BaS₂ (C2/c), (010) face, 7.2 Å thick by MACE-MPA-0+D3(BJ) (machine-learned potential) -> surface energy 0.8 J/m2
AlGaP₂Se₈ (C2), Cl_Se center (site 3 of 4), 12.5% Cl doping by r2SCAN0 -> theoretical gap between filled and empty levels 1.840 eV, net spin moment of the cell 1 μB, largest spin moment on one atom 0.192 μB
ordered Mo₀.₅W₀.₅Se₂ (P6̄m2), V_Se⁰ center (next to 3 W), 24-atom supercell, referenced to the pure elements by PBE+D3(BJ) -> formation energy 3.2 eV
ordered Ga₀.₇₅Al₀.₂₅P (P4̄m2), Si_P center (next to 4 Ga), 1 in every 16 substituted by r2SCAN+D3(BJ) (remark: doubtful) -> net spin moment of the cell 0.261 μB, largest spin moment on one atom 0.047 μB
Y₂Sc₃N₅ (I4/mmm) by r2SCAN (remark: doubtful: it includes the strain energy of another functional's geometry) -> formation energy -2.1 eV/atom
YLuO3 (C2/m) by PBEsol (remark: doubtful) -> mean electron effective mass 0.46 m_e
CdO (F4̄3m), (110) face, 9.1 Å thick by PBEsol (remark: doubtful: it includes the strain energy of another functional's geometry) -> surface energy 1.0 J/m2; vs experimental value: CdO (Fm-3m): mean surface energy = 0.5 J/m² (rough surface enthalpy from heat of dissolution of powder, heat of solution calorimetry)
W₂MoGeSi₅ (Fmm2), (010) face, 20.4 Å thick by PBE -> work function 4.3 eV
CrMnTe₂ (P3̄m1) by LDA -> net magnetic moment 1.9 μB/atom
PtCuNi (F4̄3m), V_Pt⁰ center, 24 atoms per supercell by PBEsol -> largest spin moment on one atom 0.946 μB
MgCd₂HgSe₄ (Cm), (010) face, 10.7 Å thick by PBEsol -> electron affinity 4.5 eV
SrCa₂F₆, film, in (110) orientation,, ~10 Å slab cut parallel to {111} of the cubic parent structure, with Cl occupying the outermost F sites by PBE0@PBE -> electron affinity 2.4 eV